Computed values

Task: estimate the TM result for Mo1 Ta3 W2 (space group Cmmm).
Answer: computed bandgap 0.00 eV

Task: estimate the HSE06+D3 result for C18H4F4N4S4 (space group P-1) (at p = 1 GPa).
Answer: computed bandgap 1.83 eV

Q: What does HSE06 give for Ga1 S8 Ti4 (space group F-43m)?
A: The computed bandgap is 0.00 eV.

Q: What does BEEF-vdW give for μ-Nb7Co6 (at p = 4 GPa)?
A: The computed bandgap is 0.00 eV.

Task: estimate the PBEsol+SOC result for Ag1 Gd1 O2 (space group P6_3/mmc).
Answer: computed bandgap 2.32 eV

Q: What does PBEsol give for Zn6SSe2Te3 (space group Pm) (+3% biaxial strain in the (001) plane, other dimensions held)?
A: The computed bandgap is 0.77 eV.

Task: estimate the sX-LDA result for LaLi3Al2 (space group P6/mmm) (-0.5% uniaxial strain along [11-20]).
Answer: computed bandgap 0.00 eV

Q: What does HSE06 give for BaNiSn3 (space group I4mm)?
A: The computed bandgap is 0.00 eV.